Task: estimate the r2SCAN on r2SCAN+rVV10 geometries result for a C atom (in C2H5Zn; bonded to 3 H and C) of reacted ZnEt2 (split into C2H5Zn (on Ge) and C2H5 (on Ge)) on bare Ge(100), with buckled dimers (p(2×2)) (coverage 0.78 per nm²) (remark: other products may be lower).
Answer: Bader charge of C (ground state) -0.02 e, Bader charge of C (with the core hole, counting its charge) -1.07 e and adsorbate's gain of Bader electrons with the core hole (which overstates the charge transfer) 0.22

Q: What does scalar-relativistic r2SCAN give for an isolated neutral Li–Ba atom pair (lowest-energy electronic solution found)?
A: The highest occupied orbital energy (0.35 Å apart) is -2.36 eV, the highest occupied orbital energy (0.4 Å apart) is -1.54 eV, the highest occupied orbital energy (0.45 Å apart) is -2.91 eV, the highest occupied orbital energy (0.5 Å apart) is -2.49 eV, the highest occupied orbital energy (0.6 Å apart) is -2.91 eV and the highest occupied orbital energy (0.7 Å apart) is -2.97 eV.

Task: estimate the DFT (PBEsol) result for rhodium cluster containing 5 atoms, supported on ruthenium(0001) (best structure from the search, no reaction with the substrate) (remark: the same calculation in r2SCAN+rVV10 missed its lab check).
Answer: binding energy per atom against isolated adatoms (positive if bound) 0.49 eV, energy per atom relative to the bulk metal 0.48 eV, binding energy per atom against free atoms (positive if bound) 6.20 eV and energy to split into adsorbed clusters of 3 and 2 atoms 1.09 eV

Q: What does HSE06 hybrid DFT give for H interstitial near the amorphous HfO₂/amorphous InGaZnO₄ interface (5.8 Å into the amorphous InGaZnO4 from interface 1, bonded to 1 O at charge +1, bonded to 1 Ga + 1 In + 1 Zn at charge -1) (remark: one site in one model)?
A: The net spin moment (charge state -1) is 0.00 μB, the length of the H atom's shortest bond, to Zn (charge state -1) is 1.645 Å and the intrinsic atomic orbital (IAO) charge of the H atom (charge state -1) is -0.34 e.

Task: estimate the HSE06 on r2SCAN+rVV10 geometries result for magnesium-doped tetragonal ZrO₂ (space group P42/nmc) with Mg on 3.12% of its cation sites and compensating vacancies on 1.56% of its O sites (coherent with the (111) plane of the polar phase at +3% biaxial strain, in its own most stable orientation, one SQS supercell (Zr₃₁MgO₆₃)) (remark: not checked against measurements; the tetragonal cell is distorted, and is tetragonal only on average).
Answer: theoretical band gap (counting any defect levels) 5.37 eV

Q: What does HSE06 ΔSCF on r2SCAN+rVV10 geometries give for an O atom (bonded to Mo) of intact adsorbed MoO2Cl2 on bare, unpassivated (10-10) AlN (adsorbate coverage of 1.08 per nm²) (remark: not checked against measurements; partly dissociated, with a bond stretched by over 18%; at best metastable, as a reacted form is lower; less sure, as electrons probably drifted into a level that the hole pulls down)?
A: The core-level O 1s binding-energy shift (relative to O bonded to Mo in gaseous MoO2Cl2) is -2.09 eV.

Q: What does optB86b-vdW on r2SCAN geometries give for nickel diffusion by exchange with a vacancy in tungsten disilicide in #139 (substitutional on the Si site, paired with V_Si) (remark: not checked against measurements; may not be converged with the cell's size; a lower, disordered structure isn't counted)?
A: The solute-vacancy binding energy (positive if they attract) is -0.39 eV.

Q: What does r2SCAN+rVV10 give for t-phase HfO₂ (space group P42/nmc) with 18.8 cation% Ti (fully relaxed Hf₂₆Ti₆O₆₄ supercell, one special quasi-random structure) (remark: the tetragonal cell is distorted, and is tetragonal only on average)?
A: The volume per cation site is 32.83 Å³.